According to WC, BaZrGe2 (Pmn21) (ε_[010] = +2%, uniaxial) has an average DOS within approximately ±0.2 eV of the Fermi level of 0.596 states/eV per atom.